DFT results

## a-Si3N4 slab terminated by NH2 (4.3 nm⁻²) and NH (4.3 nm⁻²), reaction N-H* + HfCp2Me2 → N-Hf(C5H5)2Me* + CH4 (HfCp2Me2 = bis(cyclopentadienyl)dimethylhafnium) at a full inhibitor layer of acetylacetone (enol) (bound by Hacac + NH2* → C5H7O2* + NH3; 3.4 per nm²), less one molecule per cell,, in-plane cell area 1.16 nm², pressure of the gas 10 Pa
transition-state theory on ωB97M-V//r²SCAN+rVV10 results
remark: not checked against measurements; its edge-sharing tetrahedra may be unusually reactive; one patch of a glass that a learned potential made; the slab has a lower form; with estimated vibrations
Arrhenius parameter E_a for the rate constant from the adsorbed state at 250 °C: 2.64 eV
log k (base 10, k in s⁻¹) for the surface reaction from the adsorbed state at 250 °C: -14.5
log10 of the back-reaction rate constant in s⁻¹ at 250 °C: -5.0
log10 of the fraction of impinging molecules that react at 250 °C: -24.3

## clean W(110), reaction ZrCp(NMe2)3 → C11H22N3Zr* + H* (by C-H scission; ZrCp(NMe2)3 = (cyclopentadienyl)tris(dimethylamido)zirconium) at a full inhibitor layer of aniline (bound by aniline → C6H6N* + ½ H2; 2.0 per nm²), in-plane cell area 1.48 nm², pressure of the gas 10 Pa
transition-state theory on r²SCAN+rVV10 results
remark: not checked against measurements; its electronic state is in doubt; with estimated vibrations
Arrhenius parameter E_a for the rate constant from the adsorbed state at 250 °C: 0.37 eV
log10 A (s⁻¹), reaction from the adsorbed state, 250 °C: 8.0
log k (base 10, k in s⁻¹) for the surface reaction from the adsorbed state at 250 °C: 4.4

## methylated a-SiO2 slab modeling SiOCH, bearing 2.8 Si-CH3 groups and 1.4 OH groups per nm², reaction O-H* + SiH3(nBu) → O-SiH2(nBu)* + H2 (SiH3(nBu) = butylsilane), in-plane cell area 1.45 nm², pressure of the gas 10 Pa
transition-state theory on rev-vdW-DF2//r²SCAN+rVV10 results
remark: this method missed its lab check on sticking probabilities; one patch of a glass that a learned potential made; the slab may have a lower form
Arrhenius parameter E_a for the rate constant from the adsorbed state at 250 °C: 1.46 eV
log k (base 10, k in s⁻¹) for the surface reaction from the adsorbed state at 250 °C: -2.4
log10 of the back-reaction rate constant in s⁻¹ at 250 °C: -11.9
log10 of the fraction of impinging molecules that react at 250 °C: -15.5

## OH-terminated amorphous HfO2 (6.7 OH nm⁻²), reaction [C11H19O2]* + HfCl4 → Cl* + [C11H19O2]HfCl3* at a full inhibitor layer of 2,2,6,6-tetramethyl-3,5-heptanedione (enol) (bound by Hthd + OH* → C11H19O2* + H2O; 1.7 per nm²), in-plane cell area 1.19 nm², pressure of the gas 10 Pa
transition-state theory on optB88-vdW//r²SCAN+rVV10 results
remark: not checked against measurements; an unconfirmed saddle; one patch of a glass that a learned potential made; with estimated vibrations
Arrhenius parameter E_a for the rate constant from the adsorbed state at 250 °C: 0.41 eV
log k (base 10, k in s⁻¹) for the surface reaction from the adsorbed state at 250 °C: 7.5
base-10 logarithm of the per-site forward rate in s⁻¹ at 250 °C, assuming no reverse reaction: -0.3

## clean Mo(110), reaction Mo(NMe2)4 → C8H23MoN4* + H* (by C-H scission; Mo(NMe2)4 = tetrakis(dimethylamido)molybdenum) at a full inhibitor layer of acetic acid (bound by AcOH → C2H3O* + O* + ½ H2; 3.9 per nm²), in-plane cell area 1.54 nm², pressure of the gas 10 Pa
transition-state theory on optB88-vdW//r²SCAN+rVV10 results
remark: not checked against measurements; an unconfirmed saddle; the adsorbed precursor is ionized, so this holds only at about one per cell; with estimated vibrations
Arrhenius parameter E_a for the rate constant from the adsorbed state at 250 °C: 1.13 eV
log k (base 10, k in s⁻¹) for the surface reaction from the adsorbed state at 250 °C: -1.4

## amorphous Al2O3 with 7.2 OH per nm², reaction O-H* + MoO2Br2 → O-MoO2Br* + HBr at a full inhibitor layer of (dimethylamino)trimethylsilane (bound by SiMe3(NMe2) + H* → SiC3H9* + C2H7N; 2.7 per nm²), less one molecule per cell,, 1.11 nm² cell, gas at 10 Pa
transition-state theory on rev-vdW-DF2//r²SCAN+rVV10 results
remark: not checked against measurements; one patch of a glass that a learned potential made; the slab has a lower form; with estimated vibrations
Arrhenius parameter E_a for the rate constant from the adsorbed state at 400 °C: 0.64 eV
log k (base 10, k in s⁻¹) for the surface reaction from the adsorbed state at 400 °C: 8.5
log10 of the back-reaction rate constant in s⁻¹ at 400 °C: 12.3
E_a for desorption of the gaseous product (Arrhenius, 400 °C): 0.25 eV
log10(k_des/s⁻¹) of the gaseous product at 400 °C: 12.9
log10 of the fraction of impinging molecules that react at 400 °C: -0.3

## (0001)-oriented Ru with a (2×2) superstructure of hcp-bound O (one O per four surface Ru atoms), reaction SiMe3(NMe2) → C5H14NSi* + H* (by C-H scission, on the surface's metal atoms; SiMe3(NMe2) = (dimethylamino)trimethylsilane), in-plane cell area 1.01 nm², pressure of the gas 10 Pa
transition-state theory on optB88-vdW//r²SCAN+rVV10 results
remark: r2SCAN+rVV10 missed its lab check on sticking probabilities
Arrhenius parameter E_a for the rate constant from the adsorbed state at 250 °C: 0.31 eV
log k (base 10, k in s⁻¹) for the surface reaction from the adsorbed state at 250 °C: 10.9
log10 of the back-reaction rate constant in s⁻¹ at 250 °C: 12.4
log10 of the fraction of impinging molecules that react at 250 °C: 0.0

## clean (100) surface of TiN, reaction [C6H5S]* + Ru(EtCp)2 → EtCp* + [C6H5S]Ru(EtCp) (Ru(EtCp)2 = bis(ethylcyclopentadienyl)ruthenium) at a full inhibitor layer of benzenethiol (bound by PhSH → C6H5S* + ½ H2; 2.8 per nm²), in-plane cell area 1.78 nm², pressure of the gas 10 Pa
transition-state theory on optB88-vdW//r²SCAN+rVV10 results
remark: not checked against measurements; from a constrained structure, not a true saddle; the constraint may raise the top; the products lie above the transition state; with estimated vibrations
Arrhenius parameter E_a for the rate constant from the adsorbed state at 250 °C: 2.57 eV
log k (base 10, k in s⁻¹) for the surface reaction from the adsorbed state at 250 °C: -11.2
log10 of the fraction of impinging molecules that react at 250 °C: -25.7

## clean Cu(111), reaction RuO4 → RuO3* + O* at a full inhibitor layer of 3-hexyne (bound by hexyne → C6H9* + ½ H2; 2.7 per nm²), in-plane cell area 1.48 nm², pressure of the gas 10 Pa
transition-state theory on r²SCAN+rVV10 results
remark: not checked against measurements; the inhibitors move aside, over an unknown barrier; with estimated vibrations
Arrhenius parameter E_a for the rate constant from the adsorbed state at 250 °C: 0.56 eV
log10 A (s⁻¹), reaction from the adsorbed state, 250 °C: 13.2
log k (base 10, k in s⁻¹) for the surface reaction from the adsorbed state at 250 °C: 7.8
log10 of the back-reaction rate constant in s⁻¹ at 250 °C: 10.4
base-10 logarithm of the per-site forward rate in s⁻¹ at 250 °C, assuming no reverse reaction: 4.3